DFT results

When the mean spectrum of 8 random O atoms in amorphous In-Ga oxide (In:Ga = 1:5) (defect-free, quenched sample 7, 1 eV broadening, energy scale calibrated to ZnO's measured peak) is calculated with r²SCAN with a full core hole (remark: not checked against measurements; a learned potential made the glass), the O K-edge σ_abs at peak 1 of 2 is 1.02 Mb and the peak absorption cross section at the oxygen K edge (2nd peak out of 2) is 0.76 Mb.